## the reaction CH2CH2I* → CH2CHI* + H* on Pt(111)
harmonic transition-state theory on RPBE//rev-vdW-DF2 results
base-10 logarithm of the forward reaction rate constant in s⁻¹ at 200 °C: 2.1
base-10 logarithm of the forward reaction rate constant in s⁻¹ at 300 °C: 4.0
base-10 logarithm of the forward reaction rate constant in s⁻¹ at 400 °C: 5.3
log10 k<sub>b</sub> (s⁻¹ per site, unit coverages) at 300 °C: 2.5

## reaction Ir(hfac)(CO)2* + H* → Ir(CO)2* + Hhfac* on Ir(211) precovered with 5.5 H per nm², 1.82 nm² cell, Hhfac: hexafluoroacetylacetone (enol), hfac: hexafluoroacetylacetonate
harmonic transition-state theory on optB88-vdW//rev-vdW-DF2 results
remark: the same calculation in rev-vdW-DF2 missed its lab check on clean surfaces' barriers; may be too fast, as any rise to the separated fragments isn't counted
log₁₀(k<sub>1</sub>/s⁻¹), forward step, per site with θ = 1 for each adsorbed reactant, T = 200 °C: 5.8
log₁₀(k<sub>1</sub>/s⁻¹), forward step, per site with θ = 1 for each adsorbed reactant, T = 300 °C: 7.1
log₁₀(k<sub>1</sub>/s⁻¹), forward step, per site with θ = 1 for each adsorbed reactant, T = 400 °C: 8.0

## decomposition of adsorbed HCHO to adsorbed HCO and adsorbed H on the nitrogen-terminated (10-11) face of ε-TaN
harmonic transition-state theory on RPBE//rev-vdW-DF2 results
base-10 logarithm of the forward reaction rate constant in s⁻¹ at 200 °C: 6.4
base-10 logarithm of the forward reaction rate constant in s⁻¹ at 300 °C: 7.5
base-10 logarithm of the forward reaction rate constant in s⁻¹ at 400 °C: 8.3
log10 k<sub>b</sub> (s⁻¹ per site, unit coverages) at 300 °C: 1.6
reactive sticking coefficient at 300 °C (log10): 0.0

## reaction MoCp(CO)2(NO)* → Mo(cyclo[CCHCHCHCH])(CO)2(NO)* + H* on Mo(321) precovered with 10.8 O per nm², in-plane cell area 1.67 nm²
harmonic transition-state theory on rev-vdW-DF2 results
remark: this method missed its lab check on clean surfaces' barriers; the barrier may be too high, as the path starts above the reactants' lowest state; may be too fast, as any rise to the separated fragments isn't counted
base-10 logarithm of the forward reaction rate constant in s⁻¹ at 200 °C: -5.5
base-10 logarithm of the forward reaction rate constant in s⁻¹ at 300 °C: -2.3
base-10 logarithm of the forward reaction rate constant in s⁻¹ at 400 °C: 0.0
base-10 logarithm of the reaction probability per incident gas molecule at 300 °C, if not blocked by the layer: 0.0

## CHNH<sub>2</sub>* dissociation into NH<sub>2</sub>* and CH* on the Si/Ti-terminated Ti<sub>5</sub>Si<sub>3</sub>(0001) surface
harmonic transition-state theory on rev-vdW-DF2 results
remark: this method missed its lab check on barriers; the program warned about an electronic state
base-10 logarithm of the forward reaction rate constant in s⁻¹ at 200 °C: 6.8
base-10 logarithm of the forward reaction rate constant in s⁻¹ at 300 °C: 8.1
base-10 logarithm of the forward reaction rate constant in s⁻¹ at 400 °C: 8.9
log10 k<sub>b</sub> (s⁻¹ per site, unit coverages) at 300 °C: -3.1

## reaction Me-amd* → CH3NC(CH3)NCH2* + H* on Al-terminated NiAl(100), Me-amd: N,N'-dimethylacetamidinate
harmonic transition-state theory on r2SCAN+rVV10//rev-vdW-DF2 results
remark: the same calculation in rev-vdW-DF2 missed its lab check on barriers
base-10 logarithm of the forward reaction rate constant in s⁻¹ at 200 °C: 6.9
base-10 logarithm of the forward reaction rate constant in s⁻¹ at 300 °C: 7.9
base-10 logarithm of the forward reaction rate constant in s⁻¹ at 400 °C: 8.7
log10 k<sub>b</sub> (s⁻¹ per site, unit coverages) at 300 °C: 3.8

## the reaction SiClF2* → SiClF* + F* on Co/Si-terminated CoSi2(110)
harmonic transition-state theory on optB88-vdW//rev-vdW-DF2 results
remark: the same calculation in rev-vdW-DF2 missed its lab check on barriers
base-10 logarithm of the forward reaction rate constant in s⁻¹ at 200 °C: 7.7
base-10 logarithm of the forward reaction rate constant in s⁻¹ at 300 °C: 8.6
base-10 logarithm of the forward reaction rate constant in s⁻¹ at 400 °C: 9.3
log10 k<sub>b</sub> (s⁻¹ per site, unit coverages) at 300 °C: 11.2

## decomposition of Al(CH<sub>3</sub>)<sub>2</sub>Cl* to Al(CH<sub>3</sub>)<sub>2</sub>* + Cl* over Al/Sc-terminated Al<sub>3</sub>Sc(111) in the presence of coadsorbed N(CH<sub>3</sub>)<sub>2</sub> (4.3 nm⁻²), in-plane cell area 1.16 nm²
harmonic transition-state theory on r2SCAN+rVV10//rev-vdW-DF2 results
remark: the same calculation in rev-vdW-DF2 missed its lab check on clean surfaces' barriers; the surface itself rearranges; the layer rearranges into a higher form than its reference, and a lower one may exist; an adsorbed state may be short-lived; the barrier may be far too high, as the path may not begin at the reactant's lowest pose; a lower path, on which other bonds change too, may exist; may be too fast, as any rise to the separated fragments isn't counted
base-10 logarithm of the forward reaction rate constant in s⁻¹ at 200 °C: -2.9
base-10 logarithm of the forward reaction rate constant in s⁻¹ at 300 °C: -0.3
base-10 logarithm of the forward reaction rate constant in s⁻¹ at 400 °C: 1.6